## V2Pt2S3Se5 (Cm, no. 8), point defect Te_S (site 2 of 3), 1 out of 6
rVV10 results
remark: doubtful: it relaxed to a cell whose proportions differ from the given one's by over 8%
substitution energy: 0.87 eV

## MgCeSn2 (I-42m, no. 121)
HSE results
remark: doubtful: it includes the strain energy of another functional's geometry
energy of formation: -0.80 eV per atom

## ScHf2NbO8 (C2, no. 5), point defect F_O (4-fold site), 1 out of 16
r²SCAN results
substitution energy: 0.21 eV

## Ge6SnSe8 (R-3), sheet, 1 layer
LDA results
hole mass (harmonic mean over directions): 0.473 m_e

## Mn2Ge (I4/mmm, no. 139)
AM05 results
density of states within about 0.4 eV of the Fermi level: 1.007 states/eV per atom
spin polarisation near the Fermi level: 21.37 %
largest spin moment on one atom: 2.308 μB

## Sc4SiS3 (I4/mmm, no. 139), point defect Te_S (site 1 of 2), 1 out of 12
r2SCAN+SOC results
remark: doubtful: it includes the strain energy of another functional's geometry
substitution energy: 2.31 eV

## CrRu8 (I4/mmm)
GGA-PBEsol results
density of states within about 0.4 eV of the Fermi level: 1.152 states/eV per atom

## Mg2Cd3S4Te (I-4m2), Ga substituting for Cd (next to 4 S), 1 in 15
DD-r2SCANH results
largest spin moment on one atom: 0.061 μB

## Ta2NbC3 (P-3m1, no. 164)
MS1 results
remark: doubtful: it includes the strain energy of another functional's geometry
energy of formation: -0.52 eV per atom

## Sn3SiGe (Imma, no. 74)
HSE results
volume: 29.2 Å³ per atom

## ZrVSb, film with its surfaces parallel to the (100) planes, roughly 8 angstroms thick, using the ordered phase's crystallographic axes, outermost antimony atoms replaced by bismuth
r²SCAN results
remark: doubtful: the cells may be in different spin or electronic states, so their differences needn't come from the stated change
work function: 4.16 eV

## scandium(III) telluride(001) (Fddd, no. 70), film 18.2 angstroms in thickness
r²SCAN results
electron affinity: 4.46 eV

## Rh5Cu2 (Immm, no. 71)
HSE results
density of states within about 0.4 eV of the Fermi level: 0.829 states/eV per atom

## Bi3SbTe2(010) (C2/c, no. 15), film 7.0 angstroms in thickness
HSE results
work function: 4.32 eV

## titanium trialuminide (I4/mmm, no. 139), point defect Bi_Ti (site 2 of 2), doped with 25% bismuth
HSE results
density of states within about 0.4 eV of the Fermi level: 0.280 states/eV per atom

## BaRhO6I (P312), (11-20) surface, 5.2 Å film
r²SCAN results
surface energy: 0.77 J/m²

## TiTa2W4 (C2/m, no. 12)
GGA-PBEsol results
energy of formation: -0.05 eV per atom

## La2Ag2O5 (C2/m)
SevenNet-0 (machine-learned potential) results
shear modulus (Hill average): 30.91 GPa
Young's modulus (Hill average): 81.97 GPa
Poisson's ratio (Hill average): 0.326
longitudinal speed of sound in a polycrystal: 4.204 km/s
transverse speed of sound in a polycrystal: 2.137 km/s
elastic Debye temperature: 285.2 K

## RuZn6 (Fm-3m, no. 225), point defect In_Zn, 1 out of 24
r²SCAN results
lattice constant a: 7.517 Å
mean distance from the doped site to its 10 nearest neighbours: 2.740 Å
change in volume per atom: 1.947 %

## AgAuPdSn(11-20) (P3m1, no. 156), film 4.6 angstroms in thickness
SevenNet-0 (machine-learned potential) results
surface energy: 0.67 J/m²

## SnZrPtSTe4Se (Cm, no. 8)
r²SCAN results
shear modulus (Hill average): 15.26 GPa
Young's modulus (Hill average): 37.62 GPa
highest zone-centre vibration of the computed cell: 365.0 cm⁻¹
Poisson's ratio (Hill average): 0.233
longitudinal speed of sound in a polycrystal: 2.576 km/s
transverse speed of sound in a polycrystal: 1.520 km/s

## Sc4Pt2AgCu (R-3m, no. 166), neutral point defect Ag_Cu, 32-atom supercell, elemental reference states
BEEF-vdW results
remark: doubtful: it includes the strain energy of another functional's geometry
defect formation energy: 0.32 eV

## Zn2CdIn3P3Se3 (Cm, no. 8)
GGA-PBEsol results
mean distance from Cd to its 4 nearest neighbours: 2.625 Å
mean distance from Zn to its 4 nearest neighbours: 2.449 Å

## VPt8 (I4/mmm, no. 139), point defect Li_Pt (next to 10 Pt and 2 V), 1 out of 24
r²SCAN results
remark: doubtful: it includes the strain energy of another functional's geometry
substitution energy: -1.46 eV

## BaBe2N2(101) (I4/mcm, no. 140), film 9.3 angstroms in thickness
HSE results
calculated smallest direct gap: 2.654 eV

## TiNbWAl(110) (F-43m, no. 216), film 4.5 angstroms in thickness
LDA results
work function: 3.96 eV

## Ga6N3P2As (Pm, no. 6), point defect Zn_Ga (site 4 of 6), 1 out of 12
r²SCAN results
substitution energy: 0.55 eV

## Sr2SbAsO6 (C2/m, no. 12)
LAK results
remark: doubtful: it includes the strain energy of another functional's geometry
energy of formation: -2.20 eV per atom

## Be2Zn3SSe4(100) (I-4m2, no. 119), film 7.6 angstroms in thickness
HSE results
ionization potential: 6.21 eV

## PtAg (R-3m), (10-11) surface, 9.6 Å film
r2SCAN+rVV10 results
density of states within about 0.2 eV of the Fermi level: 0.704 states/eV per atom

## TiTaSi4 (F222), neutral Ti vacancy, 36-atom cell
GGA-PBEsol results
density of states within about 0.4 eV of the Fermi level: 0.307 states/eV per atom

## Fe4CoNi11 (P4/mmm)
PET-OMat-S (machine-learned potential) results
elastic constant C44: 133.1 GPa
Poisson's ratio (Hill average): 0.255